{"compound": "Na2In2OSe3", "space_group": "#5", "method": "HISS", "average electron effective mass [m₀]": 0.25}
{"compound": "lithium aluminum disulfide", "space_group": "#164", "method": "LDA (VWN)", "average electron effective mass [m₀]": 0.43}
{"compound": "Ba3GaO4F", "space_group": "I4/mcm", "method": "DFT-PBEsol", "average electron effective mass [m₀]": 0.40}
{"compound": "RbSnP", "space_group": "#156", "method": "PBEsol+SOC", "average electron effective mass [m₀]": 0.13}
{"compound": "NaYSSe", "space_group": "R3m", "method": "HISS", "average electron effective mass [m₀]": 0.50}
{"compound": "K2LiScBr6", "space_group": "#87", "method": "DFT-r2SCAN", "remark": "doubtful", "average electron effective mass [m₀]": 2.87}
{"compound": "TlGaAl3As5", "space_group": "#44", "method": "SOGGA", "average electron effective mass [m₀]": 0.05}
{"compound": "CsKS", "space_group": "P4/nmm", "method": "DFT-r2SCAN", "average electron effective mass [m₀]": 0.32}
{"compound": "cubic perovskite caesium magnesium chloride", "method": "BLYP", "average electron effective mass [m₀]": 0.36}
{"compound": "Ba3GeS3O2", "space_group": "#35", "method": "DFT-HSE06", "average electron effective mass [m₀]": 0.74}
{"compound": "Y2S2Te", "space_group": "#164", "method": "DFT-r2SCAN", "average electron effective mass [m₀]": 0.61}
{"compound": "Sc3Al3N2O6", "space_group": "#12", "method": "EV93", "average electron effective mass [m₀]": 1.03}
{"compound": "KScCdF6", "space_group": "P312", "method": "DFT (LDA)", "average electron effective mass [m₀]": 0.69}
{"compound": "K2MgBrClI2", "space_group": "#71", "method": "DFT (LDA)", "average electron effective mass [m₀]": 0.35}
{"compound": "ZnH2CdO2Cl2", "space_group": "P3m1", "method": "DFT-PBEsol", "average electron effective mass [m₀]": 0.31}
{"compound": "CuInGa4S8", "space_group": "#111", "method": "DFT-PBEsol", "average electron effective mass [m₀]": 0.18}
{"compound": "RbZnI3", "space_group": "#36", "method": "mTASK", "average electron effective mass [m₀]": 0.73}
{"compound": "WMoS2Se2", "space_group": "#187", "method": "r2SCAN+D3(BJ)", "average electron effective mass [m₀]": 0.42}
{"compound": "MgZnCd2S2Se2", "space_group": "#6", "method": "DFT-HSE06", "average electron effective mass [m₀]": 0.17}
{"compound": "BaSr2CaSe2S2", "space_group": "#10", "method": "SG4", "remark": "doubtful", "average electron effective mass [m₀]": 0.40}
{"compound": "Hg2Mg3S4Se", "space_group": "R3m", "method": "DFT-PBEsol", "remark": "doubtful: the gap is so narrow that the bands may be inverted", "average electron effective mass [m₀]": 0.08}
{"compound": "Mg4ZnSe5", "space_group": "#160", "method": "HISS", "average electron effective mass [m₀]": 0.20}
{"compound": "Sn3GeS4", "space_group": "#6", "method": "DFT-r2SCAN", "average electron effective mass [m₀]": 0.31}
{"compound": "BaFeSeO6", "space_group": "P312", "method": "DFT-r2SCAN", "remark": "doubtful", "average electron effective mass [m₀]": 5.00}